DFT results

[r2SCAN meta-GGA] low-density amorphous InGaZnO4 (4.75 g/cm³), O atom (bonded to 1 In and 2 Ga; 3.09 Å from the defect) at interstitial H (charge -1; as a hydroxyl; nearest metals Ga at 2.5 Å, Zn at 2.7 Å, In at 2.8 Å, In at 3.1 Å and In at 3.1 Å) (remark: not checked against measurements; a learned potential made the glass; metals trap two of the electrons, and in HSE06 such forms are almost never as stable as charge +1; includes a lasting rearrangement of the glass; without the cell's charged background, about 0.2 eV higher per unit of positive charge; with the core hole its sign may differ): initial-state chemical shift of the O 1s binding energy from its mean in the defect-free film = -0.04 eV, defect-induced initial-state shift in the O 1s binding energy of the same atom = 0.30 eV
[r2SCAN meta-GGA] amorphous In-Ga-Zn oxide (In:Ga:Zn = 3:1:2), O atom (bonded to 2 In, 1 Ga and 1 Zn; 3.61 Å from the defect) at interstitial H (charge -1; as H on metal; nearest metals In at 1.7 Å, Ga at 1.9 Å, Zn at 2.9 Å, Ga at 3.0 Å and Ga at 3.2 Å) (remark: not checked against measurements; a learned potential made the glass; usually not the lowest form at this charge; without the cell's charged background, about 0.2 eV higher per unit of positive charge; with the core hole its sign may differ): initial-state chemical shift of the O 1s binding energy from its mean in the defect-free film = -0.20 eV, defect-induced initial-state shift in the O 1s binding energy of the same atom = -0.32 eV
[r2SCAN meta-GGA] non-crystalline In-Ga oxide of metal composition In:Ga = 3:1, O atom (bonded to 4 In; to 3 In without the defect; 3.99 Å from the defect) at interstitial H (charge -1; as H on metal; nearest metals In at 1.8 Å, In at 1.9 Å, Ga at 2.8 Å, Ga at 3.2 Å and In at 3.5 Å) (remark: not checked against measurements; a learned potential made the glass; usually not the lowest form at this charge; without the cell's charged background, about 0.2 eV higher per unit of positive charge; with the core hole its sign may differ): initial-state chemical shift of the O 1s binding energy from its mean in the defect-free film = -0.64 eV, defect-induced initial-state shift in the O 1s binding energy of the same atom = 0.36 eV
[r2SCAN meta-GGA] amorphous In-Ga-Zn oxide (In:Ga:Zn = 2:1:1), O atom (neighbours Ga at 1.83 Å (which has 4 O), Ga at 1.91 Å (5 O), In at 2.07 Å (6 O)), defect-free, quenched sample 6 (remark: not checked against measurements; a learned potential made the glass): initial-state chemical shift of the O 1s binding energy from its mean in the defect-free film = 0.29 eV
[r2SCAN meta-GGA] amorphous In-Ga-Zn oxide (In:Ga:Zn = 1:1:2), O atom (bonded to 2 In and 2 Zn; 3.45 Å from the defect) at an O vacancy holding two H (charge +2; as one H on metal and a hydroxyl; the missing O was bonded to 1 In, 1 Ga and 2 Zn; nearest metals In at 2.0 Å, Zn at 2.2 Å, Zn at 2.4 Å, Ga at 2.6 Å and Zn at 3.5 Å) (remark: not checked against measurements; a learned potential made the glass; includes a lasting rearrangement of the glass; without the cell's charged background, about 0.2 eV higher per unit of positive charge; with the core hole its sign may differ): initial-state chemical shift of the O 1s binding energy from its mean in the defect-free film = 0.12 eV, defect-induced initial-state shift in the O 1s binding energy of the same atom = 0.02 eV
[r2SCAN meta-GGA] amorphous In-Ga-Zn oxide (In:Ga:Zn = 1:3:2), O atom (bonded to 2 Ga and 1 Zn; 2.68 Å from the defect) at an O vacancy holding one H (charge +1; as H on metal; the missing O was bonded to 1 In and 2 Ga; nearest metals Ga at 1.9 Å, Ga at 1.9 Å, In at 2.7 Å, Zn at 3.4 Å and In at 3.5 Å) (remark: not checked against measurements; a learned potential made the glass; without the cell's charged background, about 0.2 eV higher per unit of positive charge; with the core hole its sign may differ): initial-state chemical shift of the O 1s binding energy from its mean in the defect-free film = 0.27 eV, defect-induced initial-state shift in the O 1s binding energy of the same atom = 0.16 eV
[r2SCAN meta-GGA] amorphous In-Ga oxide (In:Ga = 1:5), O atom (bonded to 2 In and 1 Ga; 3.99 Å from the defect) at an O vacancy (charge +2; the missing O was bonded to 1 In and 3 Ga; nearest metals In at 2.0 Å, Ga at 2.2 Å, Ga at 2.4 Å, Ga at 2.8 Å and Ga at 3.3 Å) (remark: not checked against measurements; a learned potential made the glass; includes a lasting rearrangement of the glass; without the cell's charged background, about 0.2 eV higher per unit of positive charge; with the core hole its sign may differ): initial-state chemical shift of the O 1s binding energy from its mean in the defect-free film = 0.00 eV, defect-induced initial-state shift in the O 1s binding energy of the same atom = 0.31 eV
[r2SCAN meta-GGA] amorphous In-Ga oxide (In:Ga = 1:2), O atom (bonded to 3 Ga; 3.81 Å from the defect) (the higher in shift of 2 such) at an O vacancy holding two H (charge 0; as two H on metals; the missing O was bonded to 4 Ga; nearest metals Ga at 1.6 Å, Ga at 2.1 Å, Ga at 2.3 Å, Ga at 2.3 Å and Ga at 3.2 Å) (remark: not checked against measurements; a learned potential made the glass; with the core hole its sign may differ): initial-state chemical shift of the O 1s binding energy from its mean in the defect-free film = 0.27 eV, defect-induced initial-state shift in the O 1s binding energy of the same atom = -0.22 eV
[r2SCAN meta-GGA] amorphous In-Ga-Zn oxide (In:Ga:Zn = 4:2:3), O atom (bonded to 1 In and 2 Ga; 2.65 Å from the defect) at interstitial H (charge -1; as H on metal; nearest metals In at 1.8 Å, Ga at 2.3 Å, Ga at 2.7 Å, Zn at 2.8 Å and Zn at 3.0 Å) (remark: not checked against measurements; a learned potential made the glass; usually not the lowest form at this charge; without the cell's charged background, about 0.2 eV higher per unit of positive charge; with the core hole its sign may differ): initial-state chemical shift of the O 1s binding energy from its mean in the defect-free film = 0.58 eV, defect-induced initial-state shift in the O 1s binding energy of the same atom = 0.30 eV
[r2SCAN meta-GGA] non-crystalline In-Zn oxide of metal composition In:Zn = 5:1, O atom (bonded to 4 In; 3.57 Å from the defect) at interstitial H (charge -1; as H on metal; nearest metals In at 1.9 Å, In at 2.0 Å, In at 2.2 Å, In at 3.2 Å and Zn at 3.3 Å) (remark: not checked against measurements; a learned potential made the glass; usually not the lowest form at this charge; without the cell's charged background, about 0.2 eV higher per unit of positive charge; with the core hole its sign may differ): initial-state chemical shift of the O 1s binding energy from its mean in the defect-free film = 0.11 eV, defect-induced initial-state shift in the O 1s binding energy of the same atom = -0.26 eV
[r2SCAN meta-GGA] non-crystalline In-Ga oxide of metal composition In:Ga = 2:1, O atom (bonded to 2 In and 1 Ga; to 3 In and 1 Ga without the defect; 1.78 Å from the defect) at interstitial H (charge +1; as a hydroxyl; nearest metals Ga at 2.5 Å, Ga at 2.6 Å, Ga at 2.6 Å, In at 2.8 Å and In at 2.9 Å) (remark: not checked against measurements; a learned potential made the glass; without the cell's charged background, about 0.2 eV higher per unit of positive charge; with the core hole its sign may differ): initial-state chemical shift of the O 1s binding energy from its mean in the defect-free film = 0.15 eV, defect-induced initial-state shift in the O 1s binding energy of the same atom = -0.34 eV
[r2SCAN meta-GGA] amorphous In-Ga-Zn oxide (In:Ga:Zn = 2:3:1), O atom (bonded to 2 In and 1 Ga; 3.80 Å from the defect) at an O vacancy holding one H (charge +1; as H on metal; the missing O was bonded to 2 In, 1 Ga and 1 Zn; nearest metals Ga at 1.8 Å, In at 2.1 Å, Zn at 2.5 Å, In at 2.5 Å and In at 3.6 Å) (remark: not checked against measurements; a learned potential made the glass; without the cell's charged background, about 0.2 eV higher per unit of positive charge; with the core hole its sign may differ): initial-state chemical shift of the O 1s binding energy from its mean in the defect-free film = 0.01 eV, defect-induced initial-state shift in the O 1s binding energy of the same atom = -0.02 eV